WC gives PtSSeSnTe$_4$Zr (Cm) (remark: doubtful: it includes the strain energy of another functional's geometry) an energy relative to the composition-weighted average of SnPt$_2$STe$_4$Se and SnZr$_2$STe$_4$Se in their Cm forms of 9.491 meV per atom.